## one C atom on free-standing graphene with a divacancy whose 4 rim atoms are replaced by N and O in turn, where it lands
r2SCAN+rVV10 results
distance d from the membrane midplane: 1.43 Å
partial charge on C (Bader): 0.53 e
on-site magnetic moment of C within the PAW radius: 0.50 Bohr magnetons
nearest-neighbor distance from guest C to sheet N: 1.31 Å
maximum displacement of the membrane atoms: 0.64 Å
total spin magnetic moment: 2 Bohr magnetons

## a-In-Ga-O (cation ratio In:Ga = 1:2), nearest metal to an H on metal at an O vacancy holding two H (charge 0)
LAK on r2SCAN geometries results
remark: such values missed their lab check; a learned potential made the glass; some sites include a lasting rearrangement of the glass
mean absolute ⁷¹Ga NQCC (C_Q) across 15 sites where that atom is Ga: 29.0 MHz
lower end of the range of unsigned ⁷¹Ga quadrupole couplings C_Q at 15 such gallium sites: 16.1 MHz
highest gallium-71 quadrupolar coupling magnitude C_Q across 15 sites where the atom is gallium: 43.0 MHz
site-to-site variation (1σ) in the magnitude of the ⁷¹Ga nuclear quadrupole coupling constant C_Q among 15 gallium sites: 8.7 MHz
average absolute C_Q of ⁷¹Ga, 6 sites with 3 O and 1 H neighbours: 30.2 MHz
average absolute C_Q of ⁷¹Ga, 9 sites with 4 O and 1 H neighbours: 28.2 MHz

## TaN (P-6m2, hexagonal), freestanding 0.72-nm-thick (0001)-oriented thin film, 5 atomic layers, both faces Ta-terminated, with 6.7 F atoms/nm² adsorbed in an ordered layer on the top face, 300 K, current along [11-20]
RPBE on rescaled r2SCAN geometries results
remark: not checked against measurements; functionals differ widely on its moments
ballistic electrical conductance per unit width with a rigid -0.2 eV shift of the Fermi level: 6.56 G₀/nm
ballistic electrical conductance per unit width with a rigid -0.1 eV shift of the Fermi level: 5.59 G₀/nm
ballistic electrical conductance per unit width with a rigid +0.1 eV shift of the Fermi level: 3.69 G₀/nm
ballistic electrical conductance per unit width with a rigid +0.2 eV shift of the Fermi level: 2.92 G₀/nm

## an O vacancy with added H near the interface of amorphous HfO2 on amorphous SiO2, 2.7 Å into the amorphous HfO2 from interface 1
TASK results
remark: one site in one model; a metastable level in HSE06; the glass itself may hold the carrier; the passivant doesn't stay bonded at the defect; the same calculation in HSE06 missed its lab check
trap energy ET − EV for the +2/+1 transition, with respect to the a-HfO2 valence band: 0.66 eV

## amorphous indium gallium zinc oxide with an atomic ratio of In:Ga:Zn = 3:2:1, Zn atom (bonded to 5 O; 3.83 Å from the defect) at an O vacancy (charge +2; the missing O was bonded to 1 In, 2 Ga and 1 Zn; nearest metals Zn at 2.4 Å, Ga at 2.5 Å, In at 2.8 Å, Ga at 2.9 Å and Ga at 3.5 Å)
LAK on r2SCAN geometries results
remark: such values missed their lab check; a learned potential made the glass
⁶⁷Zn NQCC (C_Q): 12.7 MHz

## a shorted capacitor of tetragonal (P4mm) PbTiO3 (001) between RuO2-ended SrRuO3(001) electrodes, 17 cation planes thick, ending in PbO, cubic perovskite SrRuO3 strained to fit the film, abrupt single-domain model, with La in place of all the outermost cations at its top interface, polarized away from the top interface, reached by spontaneous reversal from the opposite polarity, planes counted from the interface that the polarization points away from
r2SCAN+rVV10 results
remark: not checked against measurements
local density of states at the Fermi energy in cation plane 13: 7.6e-05 per eV per cation
local density of states at the Fermi energy in cation plane 14: 0.0045 per eV per cation
local density of states at the Fermi energy in cation plane 15: 0.0032 per eV per cation
local density of states at the Fermi energy in cation plane 16: 0.041 per eV per cation
local density of states at the Fermi energy in cation plane 17: 0.12 per eV per cation

## gaseous La(SH)3, name: tris(sulfanyl)lanthanum
G0W0@ωB97X-D3(BJ)//ωB97X-D3(BJ) results
remark: not checked against measurements
vertical ionization energy from occupied level 7 (counted from the HOMO, degenerate levels as one): 21.6 eV
vertical ionization energy from occupied level 8 (counted from the HOMO, degenerate levels as one): 26.6 eV
vertical ionization energy from occupied level 9 (counted from the HOMO, degenerate levels as one): 26.7 eV

## uncovered (110) face of tungsten, W atom (in ClOW; bonded to O and Cl, and to 3 W of the surface) of reacted WOCl4 (split into ClOW (on W) and 3 × Cl (on W)), coverage 0.88 per nm²
PBEsol ΔSCF on r2SCAN+rVV10 geometries results
remark: its lab check passed, but had no case like this; other products may be lower; less sure for a transition metal in a compound
W 4f7/2 core-level binding energy (CLBE, Fermi-level reference, aligned to one measured peak): 31.50 eV
W 4f7/2 core-level shift with respect to the substrate line: 0.11 eV

## vacancy-compensated antipolar Pbca-Hf0.5Zr0.5O2 (3.12 cation% Al, 3.12 cation% Gd, 1.56% of O sites vacant), stress-free, one quasi-random Hf15Zr15AlGdO63 cell
r2SCAN+rVV10 results
effective coordination number of Al: 4.9
average length of bonds to Al: 1.901 Å
effective coordination number of Hf: 6.8
average length of bonds to Hf: 2.135 Å
effective coordination number of Zr: 6.6
average length of bonds to Zr: 2.140 Å

## Si-O acid hydrolysis of Si(OH)3-OH by H3O⁺(aq), 2 further explicit waters, etchant at 1 mol/L, associative path
DLPNO-CCSD(T)/CBS//B3LYP-D4 plus ωB97M-V/SMD solvation results
remark: this method missed its lab check; the change with temperature is unreliable; probably too high, as the hydronium must stay beside the bond
log10(k_Eyring/s⁻¹) per bond at 80 °C with 1 mol/L etchant: 2.5
log10(k_Eyring/s⁻¹) per bond at 160 °C with 1 mol/L etchant: 3.0

## bare InP(110) surface, gain peak (mostly the C-H stretch of CH3 bonded to N) in the infrared difference spectrum (after less before, reacting groups only, field normal to the surface, 20 cm-1 line width) of the step SiMe3(NMe2) → SiMe3* + NMe2*, 1.5 nm² cell
r2SCAN+rVV10 results
remark: the product may have lower forms
harmonic vibrational wavenumber ν̃: 2900 1/cm

## reconstructed amorphous Al2O3 with OH, recoil ejection of H from the surface, kick along the outward normal to the H atom, which has 1 H-O bond to the surface and is outermost, 1.11 nm² cell at 0 K
r2SCAN molecular dynamics results
remark: not checked against measurements; a learned potential made the glass
est. post-escape outward K.E. of H (recoil energy 6.896 eV): 0.13 eV
est. post-escape outward K.E. of H (recoil energy 8.007 eV): 1.60 eV

## RhSi (Pnma, orthorhombic), diffusion of interstitial niobium, axes b < a < c
PBEsol on r2SCAN geometries results
remark: not checked against measurements
migration energy along [010]: 1.33 eV
migration barrier in all three dimensions: 1.81 eV
solution energy at the highest saddle point, relative to bulk Nb: 5.18 eV
energy of the true interstitial relative to the lowest-energy configuration, in which it occupies a host site: 0.77 eV
direct interstitial hopping barrier (no intermediate substitutional configuration): 0.57 eV

## BPSG with an atomic ratio B:P:Si = 3:2:14 (modeled as Si28B6P4O75), reaction Si-O + HBr → Si-Br + H-O of one molecule with one Si-O bond, mean over 3 typical bonds
rev-vdW-DF2 on r2SCAN+rVV10 geometries results
remark: barely checked against measurements; the glass is a bond-switching model; probably about 0.2 eV too low, to judge by coupled cluster on molecules; at some sites the attacked bond doesn't fully break
ΔE‡ (relative to the separated gas molecule and glass): 1.72 eV
ΔE‡ relative to the molecule's lowest minimum beside the bond: 1.96 eV

## TS2 for Si–N bond cleavage in Si(NHSiH3)2(NH2)–NHSiH3 (silicon nitride cluster model) by H2F3⁻ in water, 3 further explicit waters, etchant at 1 mol/L, associative path; at this point: 2 H transfers
ωB97M-V/SMD//B3LYP-D4 results
bond order (Wiberg) of the Si–N linkage to the departing fragment: 0.76
IAO charge on the central Si atom: 1.74 e
IAO atomic charge on the departing N atom: -1.16 e

## magnesium- and silicon-codoped wurtzite AlN, with 16.7% and 16.7% of cation sites occupied, respectively, (0001) film at 0% biaxial strain, one quasi-random Al32Mg8Si8N48 cell, uniform polarization reversal through the layered hexagonal structure
DFT-PBEsol results
remark: not checked against measurements
energy barrier to polarisation reversal, ΔEb: 395.2 meV per formula unit
ΔE between final and initial polarization states, E_final − E_initial, with dopants kept on their original sites: 0.8 meV per formula unit
spontaneous polarisation along c, taken as half the switched charge: 133.3 μC/cm2

## wurtzite-type GaN with gadolinium substituted on 33.3% of the cation sites, (0001) film at -1% biaxial strain, one quasi-random Ga32Gd16N48 cell, uniform polarization reversal through the layered hexagonal structure
DFT (LDA) results
spontaneous polarisation along c, taken as half the switched charge: 114.7 μC/cm2

## single sulfur atom in place of Si in the top plane of the Si/Ti-terminated C54 TiSi2 (131) surface, axes a < b < c
BEEF-vdW on rescaled rev-vdW-DF2 geometries results
remark: the same calculation in rev-vdW-DF2 missed its lab check on pure metals
ΔE for host + H2S(g) → host with S replacing one Si + H2(g) + Si(s): -1.40 eV
E_segr from a like site at 4.6 Å depth to this site (negative if exothermic): -1.37 eV

## wurtzite AlN with Ca on 16.7% of the cation sites and Si on 16.7% of the cation sites, (0001) film at -1% biaxial strain, one quasi-random Al32Ca8Si8N48 cell, uniform polarization reversal through the layered hexagonal structure
HSE06 on r2SCAN+rVV10 geometries results
calculated bandgap (at the transition state): 3.23 eV

## amorphous SrTiO3, reaction Ti-O + HF → Ti-F + H-O of one molecule with one Ti-O bond, at one 1.84 Å bond picked for a low product, with the attacked Ti bonded to 5 O, and the leaving O to 1 Ti and 4 Sr at angles of 89°, 95°, 105° and 159° to the bond
r2SCAN+rVV10 results
remark: this method missed its lab check on reaction energies; a learned potential made the glass; other bonds change too; the search is unsure in glasses with a metal; the molecule falls apart with no barrier; the attacked bond doesn't fully break
ΔE_rxn (vs. free molecule + empty glass, negative = favourable): -2.25 eV

## amorphous indium gallium zinc oxide with an atomic ratio of In:Ga:Zn = 2:3:1, Ga atom (bonded to 4 O; 3.55 Å from the defect) at an O vacancy (charge +2; the missing O was bonded to 1 In and 2 Ga; nearest metals Ga at 1.9 Å, Ga at 2.3 Å, In at 2.5 Å, In at 3.0 Å and Ga at 3.2 Å)
DFT (r2SCAN) results
remark: such values missed their lab check; a learned potential made the glass
nuclear quadrupole coupling constant C_Q of ⁷¹Ga: -18.9 MHz
EFG asymmetry parameter η: 0.80

## a-Ga-Zn-O (cation ratio Ga:Zn = 5:1), O atom (bonded to 2 Ga and 1 Zn; 3.12 Å from the defect) at interstitial H (charge -1; as a hydroxyl; nearest metals Ga at 2.5 Å, Zn at 2.5 Å, Ga at 2.6 Å, Ga at 2.7 Å and Ga at 2.9 Å)
DFT (r2SCAN) results
remark: not checked against measurements; a learned potential made the glass; metals trap two of the electrons; without the cell's charged background, about 0.2 eV higher per unit of positive charge; with the core hole its sign may differ
O 1s BE shift (initial state only) vs. mean O BE of the defect-free film: 0.26 eV
initial-state O 1s core-level binding energy shift relative to the same atom in the defect-free structure: -0.04 eV

## HfO2 (Pca21, orthorhombic), defect pair of hydrogen at an interstitial site and scandium incorporated on the hafnium sublattice (H_i–Sc_Hf), charge -1, spin 1/2, about C1 symmetry, nucleus: Hf with 7 O at 2.04 to 2.26 Å, 2.6 Å from the atom with the most spin
DD-PBE0 on HSE06 geometries results
remark: this charge is never the stable one; the electron may be partly the host's own
∫(ρ↑ − ρ↓) dV over the atom's Voronoi cell: 0.187 electrons

## clean monoclinic ZrO2(-111), ordered monolayer of the carboxylic acid C7H5F9O2 (R-COOH → RCOO* + H*, R = 1H,1H,2H,2H-perfluorohexyl, H* on a surface anion), 3.38 molecules per nm², 3 per cell
rev-vdW-DF2 results
remark: this kind of calculation missed its lab check
film thickness from the topmost atom of the uncoated substrate to the topmost atom of the monolayer, ignoring hydrogen: 8.8 Å

## the reaction SiF4* → SiF3* + F* on Si-terminated ZrSi2(021) (axes c < a < b)
RPBE//rev-vdW-DF2 results
remark: not checked against measurements
ΔE_rxn (species adsorbed separately): -0.43 eV

## reaction of Ti(CH3O)2F2 with CH3OH to form Ti(CH3O)3F and HF in the gas phase
PW6B95-D3(BJ)//ωB97X-D3(BJ) results
remark: the same calculation in ωB97M-V missed its lab check on activation energies; the saddle lies below the separated products
activation enthalpy ΔH‡ at 298 K for the singlet pathway from isolated reactants: 19.7 kJ/mol

## w-AlN, arsenic incorporated on the aluminum sublattice (AsAl), charge -1, 1 unpaired electron, no free-carrier scattering, 1e20 defects/cm³, averaged over directions
r2SCAN + T-matrix and Boltzmann transport results
remark: this method missed its lab check on dopants that give free carriers; the defect's scattering is probably a little low; leaves out scattering by the defect's spin or reorientation
lattice thermal conductivity suppression (1 − κL/κL,0) at 300 K: 69 %
defect contribution to the thermal resistivity at 300 K: 6.6 m K/kW

## Rh (Fm-3m, cubic), cleavage along a (111) plane doped with Mn at Rh sites, 4.0 Mn per nm² or 1 per 4 primitive cells of the plane, neutral cell, cut between atomic planes 2.19 Å apart
RPBE on rescaled r2SCAN geometries results
remark: the same calculation in r2SCAN missed its lab check
change in relaxed ideal work of fracture per Mn atom (energy at the new surface minus that in the bulk, negative if embrittling): -0.05 eV
change in relaxed work of separation ΔW_sep/W_sep,0 relative to the pure crystal: -0.8 %

## short-circuited W(110)/wurtzite Al0.67Sc0.33N(0001)/W(110) capacitor, 8 cation planes thick, ordered alloy with zigzag chains of the rarer cation, bcc W strained to fit the film, abrupt single-domain model, with 2/3 N added for each outermost cation at its top interface, polarized toward the top interface
PBEsol on r2SCAN+rVV10 geometries results
remark: not checked against measurements
Φn(top interface) − Φn(stoichiometric top interface): 0.48 eV

## amorphous indium gallium zinc oxide with an atomic ratio of In:Ga:Zn = 1:1:2, O atom (bonded to 2 In and 2 Zn; 2.46 Å from the defect) at an O vacancy with one H 2.1 Å away (charge -1; as H on metal; the missing O was bonded to 1 Ga and 3 Zn; the metals nearest to the vacant site are Ga at 1.5 Å, Zn at 1.7 Å, Zn at 1.8 Å, Zn at 2.0 Å and Zn at 3.3 Å)
LAK on r2SCAN geometries results
remark: such values missed their lab check; a learned potential made the glass; it may ionize in a larger cell; metals trap two of the electrons, and in HSE06 such forms are almost never as stable as charge +1
C_Q(¹⁷O): 1.81 MHz

## gaseous Rh(allyl)2, name: bis(allyl)rhodium
G0W0@ωB97X-D3(BJ)//ωB97X-D3(BJ) results
remark: not checked against measurements
vertical ionization energy from occupied level 13 (counted from the HOMO, degenerate levels as one): 13.2 eV
vertical ionization energy from occupied level 14 (counted from the HOMO, degenerate levels as one): 13.8 eV
vertical ionization energy from occupied level 15 (counted from the HOMO, degenerate levels as one): 14.6 eV
vertical ionization energy from occupied level 16 (counted from the HOMO, degenerate levels as one): 16.2 eV
vertical ionization energy from occupied level 17 (counted from the HOMO, degenerate levels as one): 18.5 eV
vertical ionization energy from occupied level 18 (counted from the HOMO, degenerate levels as one): 21.5 eV

## InAl3P4 (P-43m), Bi on In's site, an ordered alloy
DFT (r2SCAN) results
N_unpaired (q = +2): 0.0
N_unpaired (q = +1): 1
N_unpaired (q = 0): 0.0
m_loc(Bi), q = +1, PAW-sphere projection: -0.01 Bohr magnetons